DFT results

We ran HSEsol on Mg3O8V2 [Cmce, orthorhombic] and found that its formation energy is -2.74 eV/atom.

We ran RPBE on La2Ni3 (010) [Cmcm, orthorhombic] (remark: on (010), next to La and Ni) and found that its barrier to splitting gaseous N2 in RPBE is 0.13 eV, its barrier to splitting adsorbed N2 in RPBE is 1.28 eV, its transition-state energy for splitting N2 in RPBE is 0.13 eV and its energy of N2's fragments side by side in RPBE is -2.12 eV.

When MoOsB4 [P-6m2] is calculated with r2SCAN, the formation energy is -0.31 eV/atom.

When zircon-type HfO4Si (ion: O, by: vacancy, directions: 3) is calculated with r2SCAN (on a learned potential's structures, which DFT didn't relax again where its forces were small, with any size correction from that potential's own relaxations) (remark: here with no correction for the supercell's size), the migration barrier for O by vacancies in all three directions is 0.97 eV.

When As4Cs6Mg5S2 [Ibam, orthorhombic] is calculated with HSE06+D3, the net magnetic moment is 0.00 μB/atom.

We ran r2SCAN on the (010) surface of ZrMnAl [Cmcm] and found that its work function is 3.76 eV.

When Cl2La4O4Sn [I4/mmm, tetragonal] is calculated with r2SCAN+rVV10, the density is 5.72 g/cm³, the energy above competing phases is 4 meV/atom and the cohesive energy is 6.34 eV/atom.

We ran r2SCAN on Cs3Rb2Ti8O18 [Pm] and found that its density is 4.51 g/cm³, its energy above competing phases is 43 meV/atom, its cohesive energy is 5.95 eV/atom and its states at Fermi level is 0.17 per eV per atom.

When B2Ni2Rb [Cmcm, orthorhombic] is calculated with r2SCAN, the density is 4.29 g/cm³, the energy above competing phases is 8 meV/atom, the cohesive energy is 4.68 eV/atom and the states at Fermi level is 0.26 per eV per atom.

We ran r2SCAN on the (001) surface of NaAlSi [P4/nmm] and found that its work function is 2.13 eV.

When Ni6Ru2Al7Si2 [P-31m] is calculated with r2SCAN, the shear modulus is 71 GPa and the Young's modulus is 189 GPa.

We ran r2SCAN+rVV10 on Bi4LaLiO12 (001) [P2_1/m, monoclinic] and found that its semilocal ionisation energy is 8.18 eV and its semilocal electron affinity is 6.52 eV.

When N2ScTa [P6_3/mmc, hexagonal] is calculated with r2SCAN, the bulk modulus is 293 GPa.

When Na3Li3Nb2F12 [Ia-3d] is calculated with HSE06, the calculated band gap is 2.26 eV.

We ran r2SCAN on Hf23O64PaScSi7 [P1, triclinic] and found that its net magnetic moment is 0.00 μB/atom.

When Co3Mg2Ni9P7 [P-6, hexagonal] is calculated with r2SCAN, the formation energy is -0.55 eV/atom.

When the (0001) surface of kagome FeSn [P6/mmm] is calculated with r2SCAN, the surface energy is 1.02 J/m2.

We ran r2SCAN on HfPd (111) [Cmcm, orthorhombic] and found that its surface energy is 1.69 J/m2.

When LiRhSn [Cmcm, orthorhombic] is calculated with PBEsol, the volume is 17.0 Å³/atom.

We ran r2SCAN+U on a neutral O monovacancy in Al2O6W [Pbcn, orthorhombic] and found that its change of the net moment by a vacancy is 0.00 μB.

When Al2Se3 [Cc] is calculated with r2SCAN, without spin-orbit coupling, averaged at 300 K, over all directions, the mean hole mass is 1.41 mₑ.

We ran HSE06 on Ba24ThZr2RuO32 [P4/mmm] and found that its calculated band gap is 2.61 eV.

We ran optB86b-vdW on Bi2Te3 [P-3c1, trigonal] and found that its formation energy is -0.20 eV/atom. When Bi2Te3 (R-3m) is measured, the formation enthalpy is -77.4 kJ/mol (298 K).

When As2FeGaO8 [I-4, tetragonal] is calculated with r2SCAN+U, the largest atomic moment is 3.84 μB, the magnetisation is 0.00 T and the lead of parallel spins over the best other order is -4 meV per magnetic atom.